DFT results

Crystal, Symmetry, Case, Theory, Remark, DOS within ~0.2 eV of EF [states/eV per atom]
monoclinic Pt3Au2Cu intermetallic, C2/m, "(1 0 0) slab, 4.2 Å film", DFT (PBE), doubtful, 0.928